Calculated properties

Compound	Space group	Case	Method	Remark	Result
interstitial Fe in organosilicate glass (SiCOH) with CH2 making up a quarter of the inter-silicon bridges	-	charge 0, mean over cells	DD-PBE0 on r²SCAN geometries	not checked against measurements; the glass is a bond-switching model; an electronic state is unsure; a lower path may be missing	migration energy barrier to a distance of 10 Å, referenced to the lowest site 2.78 eV
anion-doped polar o-HfO2 with 3.12% of the anion sites occupied by C and 3.12% of the O sites vacant as charge compensation	-	stress-free, Hf32C2O60 cell	HSE06	not checked against measurements	a-axis lattice constant 5.238 Å; b lattice parameter 5.004 Å; c-axis length 5.094 Å
O vacancy with added N near the amorphous ZrO2/amorphous Al2O3 interface	-	0.1 Å into the amorphous Al2O3 from interface 1	TASK	one site in one model; the glass itself may hold the carrier; the passivant doesn't stay bonded at the defect; a nearby site is lower; a lower state of another sort isn't counted; includes a wider rearrangement of the stack; an unsure charge correction; its depth differs with its charge; the same calculation in HSE06 missed its lab check	Et − Ev (+5/+4), a-ZrO2 0.63 eV
rhombohedral molybdenum disulfide	-	Pd-for-Mo substitution	r²SCAN+rVV10	this charge state isn't settled	Bader charge of the Pd atom in charge state +1 0.36 e; Bader charge of the Pd atom in charge state 0 0.36 e; Bader charge of the Pd atom in charge state -2 0.35 e
unsupported 6-cation-layer (001) slab cleaved from ferroelectric o-ZrO2 (Pca21)	-	polar axis c, 1×2 cell, with 2 × (OH⁻ added on the positive face and H⁺ added on the negative face), doped with 1 Nb for Zr and 1 N for O per 53 Å² cell, dopants in the outermost cation layer at the polarization's negative face	r²SCAN+rVV10	not checked against measurements; sensitive to the arrangement of H	change in vacuum-level discontinuity on dopant incorporation (surface with positive polarization charge minus surface with negative polarization charge) -1.07 eV
the reaction cyclo[C(CH3)(SiCl3)CHCHCHCH]* → cyclo[C(CH3)(SiCl2)CHCHCHCH]* + Cl* on Si-terminated HfSi(210) (axes b < c < a)	-	-	rev-vdW-DF2	not checked against measurements	reaction energy relative to isolated adsorbed species, without coadsorbate interactions -1.99 eV
gas-phase dissociative electron attachment e⁻ + Sb(tBu)Cl2 → SbCl2⁻ + tBu	-	-	r²SCAN-D4//ωB97X-D3(BJ)	not checked against measurements; a ground state's spin is unsure	0 K thermochemical threshold energy 0.23 eV
Si2H6* dissociation into SiH3SiH2* and H* on Si-terminated NiSi2(111) with 9.5 preadsorbed Cl atoms per nm²	-	1.15 nm² cell	optB88-vdW//rev-vdW-DF2	not checked against measurements; the surface itself rearranges; the layer rearranges into a higher form than its reference, and a lower one may exist	reaction energy relative to isolated adsorbed species, without coadsorbate interactions 0.62 eV
one adsorbed Ag atom on an Al(100) substrate	-	-	PBEsol	the same calculation in r2SCAN+rVV10 missed its lab check on barriers	ΔE_hop, easy direction 0.674 eV; surface exchange barrier 0.400 eV
amorphous InGaZnO_x (In/Ga/Zn molar ratio 3/1/1)	-	In atom (bonded to 6 O; 2.94 Å from the defect) at an O vacancy with one H 2.7 Å away (charge -1; as H on metal; the missing O was bonded to 2 In and 1 Ga; the metals nearest to the vacant site are In at 1.5 Å, Ga at 1.7 Å, In at 2.9 Å, Zn at 3.2 Å and In at 3.3 Å)	HSE06 on r²SCAN geometries	such values missed their lab check, which had only other elements; a learned potential made the glass; metals trap two of the electrons, and in HSE06 such forms are almost never as stable as charge +1; includes a lasting rearrangement of the glass	C_Q(¹¹⁵In) 190 MHz
amorphous In-Zn mixed oxide with a molar In-to-Zn ratio of 2:1	-	In atom (bonded to 5 O at 2.08 to 2.25 Å), defect-free, quenched sample 7	HSE06 on r²SCAN geometries	such values missed their lab check, which had only other elements; a learned potential made the glass	C_Q(¹¹⁵In) 173 MHz
H-terminated Ge(110) (one H per surface Ge atom)	-	etch step (*Ge)(*GeH)2Ge(OH) + H2O(g) + H2O(g) → (*Ge)(*GeH)Ge(OH)2 + *GeH2 + H2O(g) (H2O breaking the Ge-Ge chain bond, with a second H2O as the proton's relay), 1.36 nm² cell	r²SCAN+rVV10	its k-points omit Γ, so the gap may be too wide	position of the slab's lowest empty electronic level after the step and loss of any gaseous product (vacuum level set to zero) -3.00 eV
the gas-phase protolysis Ga(C2H5)2F + HF → Ga(C2H5)F2 + C2H6	-	-	ωB97M-V//ωB97X-D3(BJ)	-	Eckart tunnelling factor κ at 100 °C for the highest TS 1.9; Eckart tunnelling factor κ at 200 °C for the highest TS 1.5; Eckart tunnelling factor κ at 300 °C for the highest TS 1.3; Eckart tunnelling factor κ at 400 °C for the highest TS 1.2
Mo(110), with half a layer of O in threefold hollows (2×1)	-	C atom (bonded to 3 H and N; one of 2 alike) of intact adsorbed SiH3(NMe2), coverage 0.89 per nm²	r²SCAN+rVV10	at best metastable, as a reacted form is lower	shortest C–H bond length 1.09 Å; largest bond length d(C–H) 1.10 Å; d(C–N) 1.46 Å; vertical distance above the highest heavy atom of the adsorbate-free surface 2.9 Å
bare β-Ga2O3(010)	-	etch step CF3I(g) → CF3 (on 1 O) + I (on 2 Ga), with the surface's Ga-O formed, and Ga-O and Ga-O parted (CF3I breaking its C-I bond), 1.37 nm² cell	r²SCAN+rVV10	not checked against measurements; the surface is metastable, as it has a lower form	adsorption energy ΔE_ads of the unreacted species (more negative = more strongly bound) -0.97 eV; ΔE (separated reactants → product) -3.31 eV
(101) surface of α-cristobalite SiO2 with 4.9 Q³ silanols/nm²	-	band of the antisymmetric C-H stretch of CH3 bonded to N (the lower in wavenumber of 2 such; 7 modes per cell) at the reacting site before the step O-Mo(NMe2)3* → O-MoH(NMe2)2* + MeN=CH2 (earlier: Mo(NMe2)4 binds at O-H and loses NMe2 as HNMe2), 1.6 nm² cell	PBEsol	not checked against measurements; rough, from few k-points	sum of the two in-plane components of the infrared intensity per cell 120 km/mol
anatase TiO2 with 1 Zn for Ti and 1 W for Ti in 16 formula units	-	lowest arrangement found, stress-free, space group Pmm2, the ideal anatase cell's axes a ≤ b	PBEsol on r²SCAN+rVV10 geometries	not checked against measurements	average BEC of W along a 8.20 e; average Born effective charge of W along the b axis 6.58 e; mean W Born charge Z* parallel to the c axis 7.30 e; average BEC of O along a -3.19 e; average Born effective charge of O along the b axis -3.12 e; mean O Born charge Z* parallel to the c axis -2.73 e
amorphous hydrogenated silicon carbide (a-SiC:H) containing 42 at.% hydrogen (Si40C44H60 model)	-	reaction Si-H + HBr → Si-Br + H2 of one molecule with one Si-H bond, at one 1.48 Å bond picked as typical, with the attacked Si bonded to 1 H, 1 C and 2 Si, and the leaving H to 1 Si	r²SCAN+rVV10	the glass is a bond-switching model; the highest of 2 saddles; includes a lasting rearrangement of the glass; a higher saddle may lie on the way	zero-point energy correction to the transition-state energy relative to the free gas and the empty glass 0.04 eV
amorphous Ga-Zn oxide (Ga:Zn = 5:1)	-	O atom (bonded to 3 Ga; 3.39 Å from the defect) at an O vacancy holding two H (charge 0; as two H on metals; the missing O was bonded to 3 Ga; nearest metals Ga at 1.9 Å, Ga at 2.1 Å, Ga at 2.6 Å, Ga at 3.0 Å and Ga at 3.4 Å)	r2SCAN	such values missed their lab check; a learned potential made the glass	electric quadrupole coupling constant C_Q of the O-17 nucleus 2.30 MHz; asymmetry ηQ of the quadrupole coupling tensor 0.53
amorphous In-Zn mixed oxide with a molar In-to-Zn ratio of 5:1	-	O atom (bonded to 2 In and 2 Zn; to 1 In and 2 Zn without the defect; 3.92 Å from the defect) at an O vacancy (charge +2; the missing O was bonded to 4 In; nearest metals In at 1.8 Å, In at 2.4 Å, In at 2.9 Å, In at 3.0 Å and Zn at 3.2 Å)	r2SCAN	not checked against measurements; a learned potential made the glass; without the cell's charged background, about 0.2 eV higher per unit of positive charge; with the core hole its sign may differ	initial-state O 1s core-level binding energy shift relative to the O average in the defect-free film 0.14 eV; initial-state oxygen 1s core-electron binding energy minus that of the same atom without the defect 0.64 eV
amorphous HfO2 with 6.7 OH per nm²	-	reaction O-H* + AlMe2Cl → O-AlMeCl* + CH4 (first ligand exchange), 1.19 nm² cell	HSE06-D3(BJ)//r²SCAN+rVV10	not checked against measurements; one patch of a glass that a learned potential made	reaction energy from separated reactants to separated products at the most favorable site found -3.42 eV
reaction Ir(C2H4)2(acac)* → Ir(C2H4)(acac)* + C2H4* on Ir(211) precovered with 2.2 Si per nm²	-	1.82 nm² cell, acac: acetylacetonate	optB88-vdW//rev-vdW-DF2	the same calculation in rev-vdW-DF2 missed its lab check on clean surfaces' barriers; only an estimate, as no saddle converged	Ea,app (from the gas-phase reactant) -2.97 eV
H-terminated Si(110) (one H per surface Si atom)	-	etch step (*Si)(*SiH)2SiI + I2(g) → (*Si)(*SiH)SiI2 + *SiHI (I2 breaking the Si-Si chain bond), 1.25 nm² cell	RPBE//r²SCAN+rVV10	not checked against measurements	adsorption energy ΔE_ads of the unreacted species (more negative = more strongly bound) -0.02 eV; ΔE (separated reactants → product) 2.51 eV; reaction energy ΔE at the best site identified (product minus isolated reactants) 1.87 eV
amorphous In-Ga-Zn oxide (In:Ga:Zn = 1:4:1)	-	O atom (bonded to 2 In, 1 Ga and 1 Zn at 2.00 to 2.13 Å), defect-free, quenched sample 8	r2SCAN	such values missed their lab check; a learned potential made the glass	electric quadrupole coupling constant C_Q of the O-17 nucleus 1.62 MHz; asymmetry ηQ of the quadrupole coupling tensor 0.30
amorphous In-Ga mixed oxide with a molar In-to-Ga ratio of 1:5	-	Ga atom (bonded to 4 O; 3.65 Å from the defect) at an O vacancy (charge 0; the missing O was bonded to 1 In and 2 Ga; nearest metals Ga at 1.5 Å, Ga at 1.7 Å, In at 2.2 Å, Ga at 3.5 Å and Ga at 3.6 Å)	r2SCAN	such values missed their lab check; a learned potential made the glass	C_Q (e²qQ/h) of ⁷¹Ga -9.1 MHz; asymmetry ηQ of the quadrupole coupling tensor 0.86
Cl-terminated Si0.5Ge0.5(100)-(2×1) (one Cl per dimer atom)	-	one impact of a neutral 25 eV Ar atom, incident along the normal, aimed at a point 0.1 Å from the middle of the widest gap between the top atoms, on a line that passes 1.85 Å from Ge 1.2 Å below the top and 0.23 Å from Ge 2.5 Å below the top, slab at 0 K, at the moment of the greatest force on the projectile	r²SCAN molecular dynamics	the slab is thin for this impact; one trajectory, not a mean	depth of the projectile relative to the highest host atom (positive below, negative above) 1.09 Å
adsorbate-free Rh (111) facet	-	Cl atom (in Cl2Ti; bonded to Ti, and to Rh of the surface; one of 2 alike) of the adsorbed product of the step TiCl3* → TiCl2* + Cl* (earlier: TiCl4 dissociates at its bond to Cl), coverage 1.01 per nm²	PBEsol ΔSCF on r²SCAN+rVV10 geometries	not checked against measurements; the product may have lower forms	Cl 2p3/2 BE shift (after adding the work function of the surface without adsorbates, reference: Cl attached to Ti in TiCl4 vapor) -2.29 eV
2H-MoTe2	P63/mmc	La on Mo's site	r²SCAN+rVV10	this charge state isn't settled	nearest-neighbour La–Te distance, charge state 0 3.01 Å; La displacement from the ideal lattice site, charge state 0 0.04 Å; nearest-neighbour La–Te distance, charge state -1 3.01 Å; La displacement from the ideal lattice site, charge state -1 0.03 Å
In-doped layered hexagonal Zn0.67Mg0.33O with charge-compensating cation vacancies (In on 8.33%, vacancies on 4.17% of cation sites), layers held flat	-	stress-free, one quasi-random Zn26Mg16In4O48 cell	HSE06 on r²SCAN+rVV10 geometries	this method missed its lab check	calculated band-gap energy (counting any defect levels) 2.91 eV
gaseous PH(iPr)	-	name: hydrido(isopropyl)phosphorus	G0W0@ωB97X-D3(BJ)//ωB97X-D3(BJ)	not checked against measurements	negative of the energy of occupied level 13 relative to vacuum, counted from the highest, degenerate levels grouped 20.3 eV; negative of the energy of occupied level 14 relative to vacuum, counted from the highest, degenerate levels grouped 20.7 eV; negative of the energy of occupied level 15 relative to vacuum, counted from the highest, degenerate levels grouped 22.6 eV; negative of the energy of occupied level 16 relative to vacuum, counted from the highest, degenerate levels grouped 25.3 eV
amorphous In-Ga oxide (In:Ga = 1:1)	-	O atom (bonded to 2 In and 1 Ga; 3.74 Å from the defect) at an O vacancy holding one H (charge -1; as H on metal; the missing O was bonded to 2 In and 1 Ga; nearest metals Ga at 1.5 Å, In at 1.8 Å, In at 2.3 Å, Ga at 3.0 Å and Ga at 3.3 Å)	r2SCAN	not checked against measurements; a learned potential made the glass; it may ionize in a larger cell; metals trap two of the electrons, and in HSE06 such forms are almost never as stable as charge +1; without the cell's charged background, about 0.2 eV higher per unit of positive charge; with the core hole its sign may differ	initial-state O 1s core-level binding energy shift relative to the O average in the defect-free film 0.11 eV; initial-state oxygen 1s core-electron binding energy minus that of the same atom without the defect -0.15 eV
the aqueous conversion of [Co(C5H7O2)2(H2O)2] (octahedral, quartet, ligand bound by 4 carbonyl O) to [Co(C5H7O2)2(H2O)] (trigonal bipyramidal, quartet, ligand bound by 4 carbonyl O)	-	balanced by liquid water; ligand, in any protonation state: acetylacetonate	ωB97M-V/SMD//B3LYP-D4 with no outer waters	not checked against measurements	standard-state Gibbs free energy change (25 °C) 16.1 kJ/mol